First-principles data

PET-OMat-S (machine-learned potential) predicts that a MgZn₂Se₃(100) slab (space group #119) (thickness t = 8.1 Å) has a surface energy per unit area of 0.34 J m⁻².

PBEsol predicts that a Li₂TlAsS₄(100) slab (space group #121) (thickness t = 16.5 Å) has a surface energy per unit area of 0.29 J m⁻².

PBEsol gives an Ag₈In(100) slab (space group #139) (thickness t = 13.0 Å) a surface energy per unit area of 1.13 J m⁻².

r2SCAN gives a Zr₂Co₂Sn(100) slab (space group #65) (thickness t = 7.7 Å) a surface energy per unit area of 1.87 J m⁻².

MS1 predicts that a CsVS₂(100) slab (space group #15) (thickness t = 10.2 Å) (remark: doubtful: it includes the strain energy of another functional's geometry) has a surface energy per unit area of 0.28 J m⁻².

BEEF-vdW predicts that a Nb₂CuSi₂(100) slab (space group #71) (thickness t = 12.8 Å) (remark: doubtful: it includes the strain energy of another functional's geometry) has a surface energy per unit area of 2.40 J m⁻².

HSE06 gives a Pt₃In(0001) slab (space group #194) (thickness t = 9.2 Å) (remark: doubtful: it includes the strain energy of another functional's geometry) a surface energy per unit area of 1.46 J m⁻².

HSE06 gives a GaAl₂Sb₃(010) slab (space group #9) (thickness t = 6.5 Å) a surface energy per unit area of 0.60 J m⁻².

r2SCAN+D3(BJ) predicts that a BaAuO₂(112̄0) slab (space group #194) (thickness t = 8.4 Å) has a surface energy per unit area of 0.53 J m⁻².

r2SCAN gives the (100) surface of Cd3Zn2S5 (space group C2) (13.4 Å film) a surface energy per unit area of 0.90 J m⁻².

r2SCAN predicts that the (100) surface of CsRbBi2S4 (space group C2) (15.7 Å film) has a surface energy per unit area of 0.20 J m⁻².

LDA gives the (010) surface of Ga5PAs2Sb2 (space group Cm) (8.2 Å film) (remark: doubtful: it includes the strain energy of another functional's geometry) a surface energy per unit area of 0.72 J m⁻².